First-principles data

[HSE06 on r2SCAN geometries] InGaZnO₄ in the amorphous state, O atom (bonded to 2 In, 1 Ga and 1 Zn; 2.97 Å from the defect) at an O vacancy holding one H (charge -1; as H on metal; the missing O was bonded to 3 In; nearest metals In at 1.9 Å, In at 2.0 Å, In at 2.2 Å, Zn at 3.0 Å and In at 3.1 Å) (remark: such values missed their lab check; a learned potential made the glass; it may ionize in a larger cell; metals trap two of the electrons, and in HSE06 such forms are almost never as stable as charge +1): ¹⁷O quadrupolar coupling constant C_Q = 2.95 MHz
[HSE06 on r2SCAN geometries] amorphous In-Ga-Zn oxide (In:Ga:Zn = 1:1:4), O atom (bonded to 4 Zn; 2.67 Å from the defect) at an O vacancy (charge +2; the missing O was bonded to 1 Ga and 3 Zn; nearest metals Zn at 1.8 Å, Zn at 2.3 Å, Zn at 2.3 Å, Ga at 2.3 Å and Ga at 3.2 Å) (remark: such values missed their lab check; a learned potential made the glass; includes a lasting rearrangement of the glass): ¹⁷O quadrupolar coupling constant C_Q = -2.82 MHz
[HSE06 on r2SCAN geometries] amorphous In-Ga-Zn oxide (In:Ga:Zn = 1:3:6), O atom (bonded to 1 Ga and 3 Zn at 1.87 to 2.25 Å), defect-free, quenched sample 3 (remark: such values missed their lab check; a learned potential made the glass): ¹⁷O quadrupolar coupling constant C_Q = -4.57 MHz
[HSE06 on r2SCAN geometries] amorphous mixed oxide of indium, gallium and zinc in the atomic proportions 1:2:1, O atom (bonded to 2 Ga and 1 Zn; 3.29 Å from the defect) at interstitial H (charge +1; as a hydroxyl; nearest metals Ga at 2.4 Å, Ga at 2.4 Å, Zn at 2.4 Å, Ga at 2.7 Å and Zn at 2.9 Å) (remark: such values missed their lab check; a learned potential made the glass): ¹⁷O quadrupolar coupling constant C_Q = -5.55 MHz
[HSE06 on r2SCAN geometries] amorphous mixed oxide of indium, gallium and zinc in the atomic proportions 4:2:3, O atom (bonded to 3 In and 1 Zn; 3.05 Å from the defect) at interstitial H (charge +1; as a hydroxyl; nearest metals Zn at 2.3 Å, In at 2.6 Å, In at 2.6 Å, Zn at 2.6 Å and In at 3.0 Å) (remark: such values missed their lab check; a learned potential made the glass; the structure isn't a minimum in HSE06; includes a lasting rearrangement of the glass): ¹⁷O quadrupolar coupling constant C_Q = 3.74 MHz
[HSE06 on r2SCAN geometries] amorphous In-Ga oxide (In:Ga = 2:1), O atom (bonded to 4 In; 3.14 Å from the defect) at an O vacancy (charge 0; the missing O was bonded to 2 In and 1 Ga; nearest metals In at 1.7 Å, In at 1.7 Å, Ga at 2.6 Å, Ga at 3.1 Å and Ga at 3.3 Å) (remark: such values missed their lab check; a learned potential made the glass; it may ionize in a larger cell): ¹⁷O quadrupolar coupling constant C_Q = 2.78 MHz
[HSE06 on r2SCAN geometries] amorphous mixed oxide of indium, gallium and zinc in the atomic proportions 2:2:1, O atom (bonded to 1 In, 2 Ga and 1 Zn; to 2 In and 2 Ga without the defect; 3.42 Å from the defect) at interstitial H (charge +1; as a hydroxyl; nearest metals Zn at 2.4 Å, Zn at 2.6 Å, In at 2.7 Å, In at 2.7 Å and In at 2.8 Å) (remark: such values missed their lab check; a learned potential made the glass): ¹⁷O quadrupolar coupling constant C_Q = 4.52 MHz
[LAK on r2SCAN geometries] amorphous mixed oxide of indium, gallium and zinc in the atomic proportions 3:1:1, O atom (bonded to 2 In and 1 Ga at 1.83 to 2.10 Å), defect-free quenched configuration #3 (remark: such values missed their lab check; a learned potential made the glass): ¹⁷O quadrupolar coupling constant C_Q = 3.77 MHz